1. M-phase (P21/c) ZrO₂ (-111) film with 5 layers of metal ions and vacuum on both sides, each surface carrying 1 added HCl per 44 Å²: r²SCAN on r²SCAN+rVV10 geometries (remark: not checked against measurements; sensitive to the arrangement of H) vacuum-level difference ΔE_vac between the two sides (absolute value) 0.00 eV
2. M-phase (P21/c) Hf₀.₅Zr₀.₅O₂ (011) film with 8 layers of metal ions and vacuum on both sides, interleaved Hf and Zr planes, top and bottom surfaces each with 3 H₂O adsorbed per 38 Å² cell: r²SCAN+rVV10 (remark: not checked against measurements; sensitive to the arrangement of H) vacuum-level difference ΔE_vac between the two sides (absolute value) 0.05 eV, ionisation energy change ΔIE from the bare film (bulk band-edge reference, two-face average) -0.37 eV
3. a free-standing (110) film of 4 cation layers cut from rutile (P42/mnm) GeO2, 2×1 cell, with 1 NH3 taken up on each face per 36 Å² cell: PBEsol on r²SCAN+rVV10 geometries (remark: not checked against measurements; sensitive to the arrangement of H) vacuum-level difference ΔE_vac between the two sides (absolute value) 0.00 eV
4. a free-standing (010) film of 6 cation layers cut from monoclinic (P21/c) HfO2, with 2 HCl taken up on each face per 26 Å² cell: HSE06 on r²SCAN+rVV10 geometries (remark: not checked against measurements; sensitive to the arrangement of H) vacuum-level difference ΔE_vac between the two sides (absolute value) 0.00 eV, ionisation energy change ΔIE from the bare film (bulk band-edge reference, two-face average) 0.17 eV
5. β-Ga₂O₃(100) slab in vacuum (6 cation layers, bulk space group C2/m), indexed on a 12.2 × 3.0 × 5.8 Å cell, 2×1 cell, with 2 × (O replaced by NH) on each face per 35 Å² cell: LDA on r²SCAN+rVV10 geometries (remark: not checked against measurements; sensitive to the arrangement of H) vacuum-level difference ΔE_vac between the two sides (absolute value) 0.00 eV
6. 8-cation-layer free-standing (100) slab of NaCl-type MgO (Fm-3m), cell: 2×2, cell area: 35 Å², H₂O uptake: 2 per face per cell: r²SCAN on r²SCAN+rVV10 geometries (remark: not checked against measurements; sensitive to the arrangement of H) vacuum-level difference ΔE_vac between the two sides (absolute value) 0.01 eV
7. free-standing TiO₂(001) thin film (rutile, P42/mnm, 10 cation layers), cell: 2×2, cell area: 84 Å², HCl uptake: 4 per face per cell: r²SCAN on r²SCAN+rVV10 geometries (remark: not checked against measurements; sensitive to the arrangement of H) vacuum-level difference ΔE_vac between the two sides (absolute value) 0.02 eV
8. free-standing SnO₂(110) thin film (rutile, P42/mnm, 4 cation layers), cell: 2×1, cell area: 43 Å², NH₃ uptake: 1 per face per cell: r²SCAN on r²SCAN+rVV10 geometries (remark: not checked against measurements; sensitive to the arrangement of H) vacuum-level difference ΔE_vac between the two sides (absolute value) 0.00 eV
9. a free-standing (100) film of 6 cation layers cut from body-centred tetragonal (P42/mnm) GaN, indexed on a 5.5 × 5.5 × 3.2 Å cell, 2×1 cell, with 2 H2O taken up on each face per 35 Å² cell: LDA on r²SCAN+rVV10 geometries (remark: not checked against measurements; sensitive to the arrangement of H) vacuum-level difference ΔE_vac between the two sides (absolute value) 0.01 eV
10. free-standing (01-11) film of 6 cation layers cut from hexagonal (P-3m1) La2O3, indexed on a 3.9 × 3.9 × 6.1 Å cell, 2×1 cell, with 3 × (O replaced by NH) on each face per 55 Å² cell: r²SCAN on r²SCAN+rVV10 geometries (remark: not checked against measurements; sensitive to the arrangement of H) vacuum-level difference ΔE_vac between the two sides (absolute value) 0.00 eV